First-principles data

formula, space group, method, mean Bader charge (Sc) [e], mean Bader charge (Mg) [e], mean Bader charge (N) [e]
MgSc3N, No. 12, r²SCAN, 0.86, -0.47, -2.12